| Crystal | Case | Theory | Remark | Minimum bond distance r_min(O–Zn) [angstrom] | O-Zn bond length (max) [angstrom] | Substrate–adsorbate bond distance d(O–Ga) [angstrom] |
|---|---|---|---|---|---|---|
| fluorinated ZnO(10-10) surface of wurtzite, 11.9 F per nm² | surface O atom (bonded to 3 Zn, and to Ga of the adsorbate; 1.6 Å below the adsorbate-free surface's top heavy atom) beside reacted GaMe3 (split into C2H6Ga (on F and O) and CH3 (on Zn)), adsorbate coverage of 0.75 per nm² | r2SCAN+rVV10 | the surface is metastable, as it has a lower form; other products may be lower | 1.92 | 2.02 | 2.03 |